Computed values

When Cs2KNaSn4 (No. 63) is calculated with r2SCAN, the average QTAIM charge of Cs is 0.69 e, the average QTAIM charge of K is 0.80 e, the average QTAIM charge of Na is 0.79 e and the average QTAIM charge of Sn is -0.74 e.